r2SCAN meta-GGA predicts that Nb5Rh4Ir (No. 123) has a mean interband ε2 from 800 to 2500 nm of 24.
r2SCAN meta-GGA predicts that Pd8In2P (Immm) has a formation energy of -0.50 eV per atom.
r2SCAN meta-GGA gives La3Co4Zn2 (No. 12) an elastic constant (C46) of 2.7 GPa.
r2SCAN meta-GGA gives NiPd4Al5 (No. 123) an interband ε2 (0.5 eV) of 18, an interband ε2 (0.75 eV) of 4.4, an interband ε2 (1 eV) of 2.4, an interband ε2 (1.25 eV) of 1.9, an interband ε2 (1.5 eV) of 1.4 and an interband ε2 (2 eV) of 2.7.